DFT results

When ferroelectric LiTaO3 is calculated with an optimally tuned hybrid (PBE-based, with a spin-orbit correction), the excess of the minimum direct energy gap over E_g as predicted by the optimally tuned hybrid is 0.02 eV. When CoNi6Al [P4/mmm, no. 123] is calculated with r2SCAN meta-GGA, the theoretical density is 8.42 g/cm^3, the decomposition energy (negative if stable) is 14 meV per atom, the E_coh is 4.73 eV per atom and the N(E_F) is 0.68 per eV per atom. We ran diffusion Monte Carlo on cohesion (with LDA's fixed nodes, against r²SCAN) on Ca3(BO3)As [P63/mmc] and found that its DMC correction to the cohesive energy is -0.16 eV per atom. When the (11-21) surface plane of LaCo4B [P6/mmm, no. 191] is calculated with r2SCAN meta-GGA, the surface energy is 1.79 J/m2. We ran r2SCAN meta-GGA on ZrNb2C2 [C2/c, no. 15] and found that its magnetic moment is 0.00 μB/atom. When RbLiCd3S4 [Cm, no. 8] is calculated with r²SCANh, the first-step gravimetric O2 capacity is 11.5 %. When SrV4O10 [P-1, no. 2] is calculated with r²SCAN+U (remark: the magnetic order is undecided), the largest local moment is 0.66 μ_B, the saturation magnetization is 0.12 T and the min(E_non-FM) − E_FM is 0.0 meV per magnetic atom. We ran r2SCAN meta-GGA on Tb3Ir2Ge3 [Cmcm, no. 63] and found that its theoretical density is 11.09 g/cm^3, its decomposition energy (negative if stable) is 3 meV per atom and its N(E_F) is 0.39 per eV per atom. We ran r²SCAN+DMFT at 600 K with a fixed double counting on Fe8Ga [R-3, no. 148] (double counting: fixed, bands: r2scan, kelvin: 600) and found that its magnetic-ion character at the poorer band edge in DMFT, set to 0 if gapless or if a wide band determines the gap is 0.00 %. We ran DFT (PBEsol) on HfZr2C3 [P-3m1, no. 164] (compare: mixture) and found that its volume calculated with the PBEsol functional is 12.55 Å³ per atom and its PBEsol formation energy is -0.946 eV per atom. When ordered CuGa0.5Al0.5Se2 [I-4, no. 82] is calculated with AFQMC on cohesion (with the RPA's size correction), the AFQMC cohesive energy is 3.75 eV per atom and the fraction of the cohesive energy due to electron correlation is 43 %. When Sc3P2 [Pnma, no. 62] (nonmagnetic calculation) is calculated with r2SCAN meta-GGA, the B_0 is 101 GPa.